Calculated properties

Q: What does transition-state theory on rev-vdW-DF2//r2SCAN+rVV10 give for the reaction H* + H* → H2(g) (recombinative desorption) at two bonded surface atoms (Ga-H and N-H) on otherwise bare GaN(101̄0) surface under +1.5% biaxial strain (1.35 nm² cell) (remark: r2SCAN+rVV10 missed its lab check on barriers)?
A: The log10 of the rate constant of crossing the barrier in s⁻¹ (700 °C) is 1.9, the log10 of the rate constant of crossing the barrier in s⁻¹ (900 °C) is 3.9 and the log10 of the rate constant of crossing the barrier in s⁻¹ (1100 °C) is 5.3.

Task: estimate the r2SCAN+rVV10 result for the band of the bend of OH bonded to Al and Zn (the lower in wavenumber of 2 such; one mode per cell) at the reacting site after the step O-AlCl2* + H2O → O-AlCl(OH)* + HCl (earlier: AlCl3 monomer binds at O-H and loses Cl as HCl) on a-InGaZnO₄ with 6.9 surface OH sites per nm² (1.2 nm² cell) (remark: not checked against measurements; one small patch, and a learned potential made the glass; noisy force constants; the product may have lower forms).
Answer: infrared intensity (per cell, field normal to the surface) 0.8 km/mol

Task: estimate the r2SCAN meta-GGA result for Mg on Hf's site next to Zr on Hf's site in HfO2 (space group Pca21) (in its lowest form at each charge) (remark: not checked against measurements).
Answer: relaxation volume (charge -2, Fermi level at the valence band top) 3.1 Å³, relaxation volume (charge -2, Fermi level at the conduction band bottom) -0.4 Å³, slope of the formation energy with tensile biaxial strain in the (001) plane (charge -2, Fermi level at the valence band top) -32 meV/% and slope of the formation energy with tensile strain under uniaxial stress along [100] (charge -2, Fermi level at the valence band top) 25 meV/%

Task: estimate the r2SCAN+rVV10 result for polar o-Hf₀.₅Zr₀.₅O₂ with 6.25% of the cations replaced by Lu and 1.56% of the O sites left vacant as compensation ((111) film at -2% biaxial strain, one quasi-random Hf15Zr15Lu2O63 cell, uniform polarization reversal through the tetragonal structure) (remark: this method missed its lab check; real films switch at far lower fields).
Answer: intrinsic coercive field from the path's steepest slope (forward) 9.0 MV/cm and intrinsic coercive field from the path's steepest slope (backward) 8.7 MV/cm

Task: estimate the DD-r2SCAN result for N on O's site next to Zr on Si's site in α-quartz SiO2 (space group P3221) (in its lowest form at each charge) (remark: the pair may not be bound; not checked against measurements).
Answer: relaxation volume (charge 0) 26.4 Å³

Q: What does r2SCAN on r2SCAN+rVV10 geometries give for a Cl atom (bonded to Ir of the surface) of reacted WOCl4 (split into Cl3OW (on Ir and O) and Cl (on Ir)) on (111) surface of iridium with 25% of its fcc hollows occupied by oxygen in a 2×2 superstructure (coverage 0.98 per nm²) (remark: other products may be lower)?
A: The Bader charge of Cl (ground state) is -0.38 e, the Bader charge of Cl (with the core hole, counting its charge) is 0.06 e and the adsorbate's gain of Bader electrons with the core hole (which overstates the charge transfer) is 0.64.

Q: What does HSE06+D3(BJ) give for an S vacancy with added 2 H near the interface of amorphous HfO2 on monolayer MoS2 (1.5 Å into the monolayer MoS2 from interface 1) (remark: one site in one model; its depth differs with its charge)?
A: The net spin moment (charge state 0) is 2 μB and the largest Hirshfeld spin of one atom, on Mo (charge state 0) is 0.66 μB.

Task: estimate the PBEsol ΔSCF on r2SCAN+rVV10 geometries result for a surface Ta atom (bonded to 10 Ta, and to O of the adsorbate; level with the adsorbate-free surface's top heavy atom; one of 2 alike) beside reacted iPrOH (split into C3H7O (on Ta) and H (on Ta)) on Ta(110) (clean surface) (coverage 0.81 per nm²) (remark: other products may be lower).
Answer: core-level Ta 4f7/2 binding energy (from the Fermi level, calibrated to one measured line) 22.02 eV and core-level Ta 4f7/2 binding-energy shift (relative to the substrate's own line) 0.46 eV

Task: estimate the transition-state theory with Eckart tunneling on r2SCAN-D4//ωB97X-D3(BJ) result for the gas-phase insertion Sn(CH3)4 + SiCl2 → Sn(SiCl2CH3)(CH3)3 (remark: the same calculation in ωB97M-V missed its lab check on rates; may be far slower at low pressure).
Answer: log10 of the rate constant in cm³ molecule⁻¹ s⁻¹ (100 °C, high-pressure limit) -19.3, log10 of the rate constant in cm³ molecule⁻¹ s⁻¹ (200 °C, high-pressure limit) -18.3, log10 of the rate constant in cm³ molecule⁻¹ s⁻¹ (300 °C, high-pressure limit) -17.6 and log10 of the rate constant in cm³ molecule⁻¹ s⁻¹ (400 °C, high-pressure limit) -17.1

Q: What does LC-ωPBE-D3(BJ)/SMD//B3LYP-D4 give for the aqueous cleavage of the Si-O bond of Si(OH)F2-OH by F⁻ with NH4⁺ (3 further explicit waters, etchant at 1 mol/L, its parts already together, associative path) (remark: this method missed its lab check)?
A: The Gibbs energy of the reactant complex relative to the separated reactants (25 °C) is 1.5 kJ/mol, the Gibbs energy of the first transition state relative to the separated reactants (Si-F forms, 25 °C) is 25.5 kJ/mol, the Gibbs energy of the first intermediate relative to the separated reactants (adduct, 25 °C) is -8.5 kJ/mol, the Gibbs energy of the second intermediate relative to the separated reactants (adduct, 25 °C) is 43.7 kJ/mol, the Gibbs energy of the third transition state relative to the separated reactants (Si-O breaks and H transfer, 25 °C) is 45.1 kJ/mol and the Gibbs energy of the product complex relative to the separated reactants (25 °C) is 18.4 kJ/mol.

Q: What does RPBE give for IrAl₃ (space group P6₃/mmc, hexagonal) (Na3As-type structure, in tension along [0001], other stresses relaxed) (remark: the same calculation in r2SCAN missed its lab check)?
A: The ideal tensile strength (first peak of the true stress) is 22.2 GPa.

Task: estimate the HSE06 on r2SCAN geometries result for an In atom (bonded to 5 O; 2.46 Å from the defect) at two interstitial H from a split H2 (charge 0; as one H on metal and a hydroxyl; the metals nearest to either H are In at 1.9 Å, In at 2.0 Å, In at 2.5 Å, In at 2.6 Å and In at 2.7 Å) in amorphous mixed oxide of indium, gallium and zinc in the atomic proportions 10:1:1 (remark: such values missed their lab check, which had only other elements; a learned potential made the glass; the sign means little, as η is near 1).
Answer: quadrupole coupling C_Q of ¹¹⁵In 207 MHz

Q: What does optB88-vdW//rev-vdW-DF2 give for Ir(CH₂CHCH₂)* dissociation to Ir* + CH₂CHCH₂* on the Si-terminated (011) surface of IrSi, axes ordered b < a < c, with a precoverage of 15.3 Si per nm² (1.57 nm² cell) (remark: the same calculation in rev-vdW-DF2 missed its lab check on clean surfaces' barriers; the surface itself rearranges; the layer is metastable; the clean surface was searched harder than the layer; no saddle was found on the path)?
A: The energy of the proposed path's top less that on the clean surface, both relative to the gas is -2.83 eV.

Q: What does PBEsol on HSE06 geometries give for a Ga_P center in cubic indium(III) phosphide (space group F4̄3m, cubic) (charge 0, spin 1, about C3v symmetry, nucleus: In with 1 Ga at 2.54 Å and 3 P at 2.57 Å, 2.54 Å from the atom with the most spin) (remark: the ground state is unsure; the isotropic part lacks core polarization)?
A: The isotropic ¹¹⁵In hyperfine coupling a is -90.2 MHz and the axial ¹¹⁵In hyperfine coupling b (A∥ = a + 2b) is -0.69 MHz.

Task: estimate the r2SCAN + T-matrix result for a Ba_C center in diamond (carbon) (charge -2) (remark: not checked against measurements).
Answer: lowest resonant phonon-scattering frequency (sharp or broad, from the scattering phase shifts) 4.7 THz

Task: estimate the PBEsol on r2SCAN geometries result for an Hf atom dissolved interstitially in amorphous Hf₄₁Si₁₁N₄₈ (relaxed from the largest voids, mean over sites) (remark: not checked against measurements; a learned potential made the glass).
Answer: solution energy (against bulk Hf) -0.34 eV